Calculated properties

Compound, System, Functional, Remark, Isotropic ⁹Be hyperfine coupling a [MHz], Axial ⁹Be hyperfine coupling b (A∥ = a + 2b) [MHz], Quadrupole coupling eQVzz/h of ⁹Be [MHz], Net spin on the atom (in its Voronoi cell) [electrons]
cubic In₂O₃, "Be dopant on an In site, charge 0, spin 1/2, on the In site with 6 O at a mean 2.19 Å, about C1 symmetry, nucleus: Be with 3 O at 1.60 to 1.66 Å, part of the defect, 2.99 Å from the atom with the most spin", PBEsol on HSE06 geometries, "a lower, rearranged state exists", 0.31, -0.24, 1.91, -0.002
GaN, "Fe dopant on a Ga site paired with a Be interstitial defect, charge +1, spin 2, about Cs symmetry, nucleus: Be with 3 N at 1.65 to 1.77 Å, 1 Fe at 2.24 Å and 4 Ga at 2.27 to 2.61 Å, part of the defect, 2.24 Å from the atom with the most spin", r²SCAN on HSE06 geometries, -, 0.72, -0.77, 1.71, -0.009